Simulation summary

| compound | symmetry | system | method | remark | result |
|---|---|---|---|---|---|
| D022 NbAl3 | - | - | PBEsol+DMFT | - | largest lasting moment of a d shell in the paramagnet 0.026 μB; largest instantaneous moment of a d shell 1.700 μB; mass enhancement of the quasiparticles 1.087 |
| FeCo2Ni | I-4m2, No. 119 | -1.6% biaxial strain in the (001) plane | HSE | - | computed band gap 0.00 eV |
| ordered Rb0.5K0.5P3 | I422, No. 97 | - | GGA-PBEsol | - | density 2.106 g/cm³; mean distance to the nearest neighbour 2.347 Å; lattice constant a 7.536 Å; lattice constant c 8.619 Å; mean distance from the P site to its first shell of neighbours 1.964 Å |
| LaSn2BiO6 | R-3, No. 148 | +1.5% uniaxial strain along [11-20], other dimensions held | optB88-vdW | - | computed smallest direct gap 1.286 eV |
| Cd3Mg3S2Te4 | Pm, No. 6 | - | GGA-PBEsol | - | volume 30.1 Å³/atom |
| Rh2NiSe6 | C2/m, No. 12 | - | PET-OMat-S (machine-learned potential) | - | volume 19.2 Å³/atom |
| LiAgAl2Sn2Se8 | Imm2, No. 44 | +1.5% uniaxial strain along [001] | DFT-LDA | doubtful: the gap is so narrow that the bands may be crossed or inverted | computed band gap 0.12 eV |
| CuV2O6 | P-1, No. 2 | - | HISS | - | net moment 0.11 μB/atom |